Calculated properties

F2 Li1 Mn3 S4 (P3̄m1) by r2SCAN+rVV10 => CIE L* 58, redness (a*) 8, CIELAB b* (+ yellow, − blue) -3, CIE 1976 a,b chroma 9
La2Pd2Se (R-3m) by r2SCAN+rVV10 => CIE L* 68, redness (a*) 5, CIELAB b* (+ yellow, − blue) -1, CIE 1976 a,b chroma 5
La3Rh9Sn3Si2 (P-62m) by r2SCAN => CIE L* 76, redness (a*) -1, CIELAB b* (+ yellow, − blue) 4, CIE 1976 a,b chroma 4
La1 Ni2 P2 (P4/nmm) by r2SCAN => CIE L* 73, redness (a*) 2, CIELAB b* (+ yellow, − blue) 1, CIE 1976 a,b chroma 2
Al3 Cu2 Ni1 (P4/mmm) by r2SCAN => CIE L* 84, redness (a*) 0.00, CIELAB b* (+ yellow, − blue) 1, CIE 1976 a,b chroma 1
C1 Rh2 Ru1 Y1 (P4/mmm) by r2SCAN => CIE L* 77, redness (a*) 1, CIELAB b* (+ yellow, − blue) 2, CIE 1976 a,b chroma 3
C2 Cu1 Hf4 Sn1 (P6̄m2) by r2SCAN => CIE L* 74, redness (a*) -4, CIELAB b* (+ yellow, − blue) 3, CIE 1976 a,b chroma 5
Mg2 Sn3 (Imma) by r2SCAN => CIE L* 94, redness (a*) -6, CIELAB b* (+ yellow, − blue) 23, CIE 1976 a,b chroma 24